HfO2 [Pca21], F on O's site next to interstitial H, charge -2, at a 3-fold site of O, C1 symmetry by RPBE at r2SCAN's lattice → shortest H–Hf bond length at the defect (96-site supercell, single k-point) 1.909 Å, d(F–H) at the defect (96-atom host supercell, 1 k-point) 2.174 Å
hafnon (HfSiO4), H–vacancy complex (H_i–Vac_O), C1-symmetric defect with net charge -2 by HSE06 at r2SCAN's lattice → shortest H–Hf bond length at the defect (96-site supercell, single k-point) 1.845 Å